First-principles data

| Compound | Symmetry | System | Theory | Remark | Result |
|---|---|---|---|---|---|
| Mn4Pt3 | R3, No. 146 | under 10 GPa | GGA-PBEsol | not the ground state; doubtful: the cells may be in different spin or electronic states, so their differences needn't come from the stated change | V/N 12.3 Å³/atom |
| Cu3Ni4Co | P2/m, No. 10 | - | HSE06 | doubtful | V/N 11.8 Å³/atom |
| Au3Sr4Sb | I4/mmm, No. 139 | +2% (001) biaxial strain | LDA (VWN) | - | density of states within about 0.2 eV of the Fermi energy 0.572 states/eV per atom |
| Ba2SrCaS4 | P2/m | - | PET-MAD-S 1.6+D3(BJ) (machine-learned potential) | - | V/N 28.7 Å³/atom |
| HfZr3Se2Te6 | P2/m, No. 10 | -2.4% (010) biaxial strain | HSE06 | - | density of states within about 0.4 eV of the Fermi energy 0.128 states/eV per atom |
| CuRb5O2Te | P4/mmm, No. 123 | - | GGA-PBEsol | without LO-TO splitting | top zone-centre optical mode 620 cm^-1 |
| C5FeO5 | C2/c, No. 15 | - | rVV10 | - | electron effective mass m* 4.64 m0 |
| CdPb6STe6 | R3m, No. 160 | +0.5% (0001) biaxial strain | r²SCAN | - | calculated band gap 0.86 eV |
| AlRuO3 | R-3, No. 148 | - | r²SCAN | - | density of states within about 0.2 eV of the Fermi energy 0.297 states/eV per atom; spin polarization around the Fermi energy -99.99 %; maximum spin magnetic moment on a single atom 0.878 μB |
| IrFe3 | P6_3/mmc, No. 194 | - | MACE-MPA-0 (machine-learned potential) | - | lowest Γ-point phonon frequency excluding acoustic modes (imaginary reported as negative) 62.79 cm^-1 |
| Mo4GeC2P | P-6m2, No. 187 | - | r²SCAN | - | heat of formation -0.15 eV per atom |
| Zn2SnSiBi4 | I-4 | - | PET-OMAD-S (machine-learned potential) | - | heat of formation 0.18 eV per atom |